TaN (P-62m), P migration by the interstitial mechanism, at rest P takes a site of N and pushes that atom out; r2SCAN meta-GGA (remark: not checked against measurements; the small cell strains the interstitial, raising its energy; the small cell strains the saddle, raising its energy; a lower path may have been missed); activation energy for migration along [001] neglecting zero-point energy 4.75 eV; E_m along [001] (with ZPE) 4.74 eV